We ran r2SCAN on silver in place of an tungsten atom in amorphous W36Si14N50 (arithmetic mean over sites) (remark: not checked against measurements; a learned potential made the glass; some hops end in hardly any well; the glass settled further at some sites; sites were chosen for an easy hop of the host's atom) and found that its migration barrier into a neighboring W vacancy is 0.49 eV.
When polar Pca2₁ Hf0.5Zr0.5O2 containing Ca on 3.12% of cation sites together with compensating O-site vacancies on 1.56% of O sites ((111) film, +2% biaxial strain, Zr16Hf15CaO63 SQS cell, homogeneous polarization switching with polar and spacer layers interchanged) is calculated with r2SCAN (remark: not checked against measurements; another path to the same state is lower), the ferroelectric switching energy barrier is 49.1 meV per formula unit.
We ran RPBE//r2SCAN+rVV10 on a full inhibitor layer of phenylphosphonic acid (bound by PhPO3H2 → PC6H6O3* + ½ H2) on bare Mo(110) (1.54 nm² cell, 2.0 molecules per nm²) (remark: r2SCAN+rVV10 missed its lab check on layers' densities and losses) and found that its average ΔE of reaction per molecule is -2.41 eV and its reaction energy of re-inserting the least stable molecule into the layer is -2.45 eV.
When the electron-induced loss of a singly charged iodine cation from gas-phase SiBr2I leaving neutral SiBr2 and 2 free electrons is calculated with ωB97M-V//ωB97X-D3(BJ) (remark: not checked against measurements), the thermochemical onset at 0 K is 11.57 eV.